Simulation summary

Crystal  Space group  System  Method  Remark  Isotropic ³¹P hyperfine coupling constant [MHz]  ³¹P dipolar HFC A_dip (A∥ = A_iso + 2A_dip) [MHz]
zinc-blende GaP  F-43m  Pt_Ga, charge -2, spin 1/2, about Cs symmetry, nucleus: P with 3 Ga at 2.31 to 2.33 Å and 1 Pt at 2.32 Å, 2.32 Å from the atom with the most spin, mean of 2 alike  r2SCAN on HSE06 geometries  the isotropic part lacks core polarization  38.1  13.0
zinc-blende InP  -  Fe_In, charge -1, spin 2, about D2d symmetry, nucleus: P with 1 Fe at 2.43 Å and 3 In at 2.54 to 2.55 Å, 2.43 Å from the atom with the most spin, mean of 4 alike  DD-PBE0 on HSE06 geometries  the isotropic part lacks core polarization  28.1  2.14